Calculated properties

With HSE06, we obtain for an aluminum vacancy defect next to a fluorine-for-oxygen substitution in alpha-aluminium oxide (charge 0, spin 1, about C1 symmetry, nucleus: Al with 6 O at 1.84 to 2.00 Å, 1.87 Å from the atom with the most spin) (remark: the isotropic part lacks core polarization) a principal ²⁷Al hyperfine coupling of smallest magnitude of -8.87 MHz, an intermediate-magnitude principal value of the ²⁷Al hyperfine tensor of -10.3 MHz and an aluminum-27 A-tensor principal value with the largest magnitude of -10.9 MHz.